Within r2SCAN, Na2Li6Ti12B32I in R-3m is found to have a density ρ of 3.38 g/cm³, a crystal binding energy relative to isolated atoms of 5.89 eV/atom and a DOS at the Fermi level of 0.125 per eV per atom. Within r2SCAN, chalcopyrite GaAlP2 is found to have a density ρ of 3.23 g/cm³, a decomposition energy ΔEd (compound minus competing phases) of 3 meV atom⁻¹ and a crystal binding energy relative to isolated atoms of 3.94 eV/atom. Within r2SCAN, strontium pyrotantalate (Sr2Ta2O7) in P21/c, no. 14 is found to have a density ρ of 7.02 g/cm³, a decomposition energy ΔEd (compound minus competing phases) of -12 meV atom⁻¹ and a crystal binding energy relative to isolated atoms of 6.91 eV/atom. Within r2SCAN, TiTa3C4 in Pm-3m is found to have a density ρ of 12.17 g/cm³, a decomposition energy ΔEd (compound minus competing phases) of 1 meV atom⁻¹, a crystal binding energy relative to isolated atoms of 8.19 eV/atom and a DOS at the Fermi level of 0.29 per eV per atom. Hf7TeO16 in Pc was studied in r2SCAN, where its density ρ equals 9.56 g/cm³, its decomposition energy ΔEd (compound minus competing phases) equals 38 meV atom⁻¹ and its crystal binding energy relative to isolated atoms equals 7.27 eV/atom. LaW4Mo2N9 in Amm2 was studied in r2SCAN, where its density ρ equals 10.21 g/cm³, its decomposition energy ΔEd (compound minus competing phases) equals -39 meV atom⁻¹, its crystal binding energy relative to isolated atoms equals 6.43 eV/atom and its DOS at the Fermi level equals 0.10 per eV per atom. Sr3ZnIn8I32 in P1, no. 1 was studied in optB86b-vdW, where its density ρ equals 4.55 g/cm³ and its decomposition energy ΔEd (compound minus competing phases) equals 41 meV atom⁻¹. Within r2SCAN+U, HgMnWO6 in P312, no. 149 is found to have a density ρ of 8.13 g/cm³. As measured, Mg3V2O8 (orthorhombic, Cmce) has a density of 3.473 g/cm³ (calculated from unit cell, X-ray). Mg3V2O8 in P4332 was studied in r2SCAN+U, where its density ρ equals 3.51 g/cm³ and its decomposition energy ΔEd (compound minus competing phases) equals 12 meV atom⁻¹. YAgO2 in R-3m, no. 166 was studied in r2SCAN, where its density ρ equals 6.67 g/cm³, its decomposition energy ΔEd (compound minus competing phases) equals 136 meV atom⁻¹ and its crystal binding energy relative to isolated atoms equals 5.51 eV/atom. Bi2Mg16O19 in Aem2 was studied in r2SCAN+U, where its density ρ equals 4.81 g/cm³. ScHfW3C5 in Pmma, no. 51 was studied in r2SCAN, where its density ρ equals 12.63 g/cm³, its decomposition energy ΔEd (compound minus competing phases) equals 32 meV atom⁻¹, its crystal binding energy relative to isolated atoms equals 7.68 eV/atom and its DOS at the Fermi level equals 0.26 per eV per atom.